Simulation summary

Compound; Space group; System; Functional; Remark; Result
Ag3CuSi2Se6; P1; P = 1 GPa; DFT (PBEsol); -; volume 22.6 Å³/atom
BaTeSe2; P4mm; -; DFT (PBEsol); -; volume 30.3 Å³/atom
Bi3Al3KCs2H3; R3; -; r2SCAN+D3(BJ); doubtful; "mean electronic relative permittivity 8.164; long-wavelength refractive index (mean over directions) 2.857"
NiAs-type ScTe; P63/mmc; +1% uniaxial strain along [1-100]; v2-sregTM; -; density of states within about 0.2 eV of the Fermi level 0.828 states/eV per atom
K3Al2GaSb3H3; Cm; -; DFT (r2SCAN); -; static permittivity 9.6
PtCuIrNb; Pmmm; -; DFT (PBEsol); without LO-TO splitting; top optical phonon 207 cm-1
ordered Mg0.2Zn0.8S0.8Te0.2; R3m; -; AM05; -; mean electron mass 0.17 m_e
GaTe; R-3m; uniaxial [11-20] strain of +1.5%, laterally clamped; rVV10; -; lowest optical phonon at the zone centre (negative if imaginary) 43.88 cm⁻¹